Task: estimate the r2SCAN+U result for V4MgO10 (P-1, no. 2).
Answer: elastic constant C24 -1.9 GPa, elastic constant C25 5.1 GPa, elastic constant C26 -20.5 GPa, elastic constant C34 -3.4 GPa, elastic constant C35 -25.7 GPa and elastic constant C36 -13.8 GPa

Task: estimate the DFT (r2SCAN) result for Mn2Y2Ge2C (C2/m, no. 12).
Answer: elastic constant C46 3.7 GPa

Task: estimate the DFT (r2SCAN) result for In2Ca3P4 (C2/c, no. 15).
Answer: elastic constant C44 28.1 GPa, elastic constant C55 33.5 GPa, elastic constant C66 37.7 GPa, elastic constant C15 -2.4 GPa, elastic constant C25 -2.6 GPa and elastic constant C35 -10.7 GPa

Task: estimate the DFT (r2SCAN) result for antiperovskite Co3MgC.
Answer: elastic constant C11 371 GPa, elastic constant C12 88.6 GPa and elastic constant C44 89.3 GPa

Q: What does DFT (r2SCAN) give for MgCaOS (Pca21, no. 29)?
A: The elastic constant C11 is 121 GPa, the elastic constant C12 is 49.0 GPa, the elastic constant C13 is 35.6 GPa, the elastic constant C22 is 143 GPa, the elastic constant C23 is 41.7 GPa and the elastic constant C33 is 172 GPa.

Q: What does DFT (r2SCAN) give for KOH·H2O (P21/c, no. 14)?
A: The elastic constant C44 is 7.9 GPa, the elastic constant C55 is 17.5 GPa, the elastic constant C66 is 9.2 GPa, the elastic constant C15 is -8.5 GPa, the elastic constant C25 is -0.4 GPa and the elastic constant C35 is 8.5 GPa.

Q: What does r2SCAN+U give for high-temperature clinopyroxene CrLiSi2O6?
A: The elastic constant C11 is 204 GPa, the elastic constant C12 is 104 GPa, the elastic constant C13 is 80.9 GPa, the elastic constant C22 is 202 GPa, the elastic constant C23 is 75.5 GPa and the elastic constant C33 is 313 GPa.

Q: What does DFT (r2SCAN) give for ordered Ta0.25Nb0.75Mn2 (P1, no. 1)?
A: The elastic constant C45 is -0.2 GPa, the elastic constant C46 is 0.2 GPa and the elastic constant C56 is -0.6 GPa.